At the DD-PBE0 on HSE06 geometries level, the V_Ga–Si_Ga pair in GaAs (charge 0, spin 1, about C1 symmetry, nucleus: As with 3 Ga at 2.43 to 2.46 Å, 3.66 Å from the atom with the most spin) (remark: the ground state is unsure; rough, as it's sensitive to the k-mesh; the isotropic part lacks core polarization) shows an isotropic ⁷⁵As hyperfine coupling a of 98.8 MHz and an axial ⁷⁵As hyperfine coupling b (A∥ = a + 2b) of 10.4 MHz.
According to HSE06, the Sc_Si–As_Si pair in 4H-SiC [P6_3mc] (4H polytype, charge +1, spin 1/2, on the hexagonal site of Si and the quasi-cubic site of Si, about Cs symmetry, nucleus: As with 4 C at 1.88 to 1.94 Å, part of the defect, 5.11 Å from the atom with the most spin) (remark: the isotropic part lacks core polarization; in a test radical the isotropic part was over 25% off the all-electron value) has an isotropic ⁷⁵As hyperfine coupling a of 0.61 MHz and an axial ⁷⁵As hyperfine coupling b (A∥ = a + 2b) of 0.18 MHz.